First-principles data

HISS gives a Ga dangling bond back-bonded to three N atoms near the interface of Si3N4 on the polar faces of Al0.25Ga0.75N (0.6 Å into the Al0.25Ga0.75N from interface 1, the metal face, (0001), of Al0.25Ga0.75N against Si3N4, total charge 0, reaction: Ga-H + HF → Ga-F + H2) (remark: one path at one site in one model; the bonds that change differ from those named; the start was held apart, and is no minimum; not checked against measurements) a reactant-state energy measured from the neutral passivated site and a gas-phase HF molecule at infinite separation of 2.03 eV.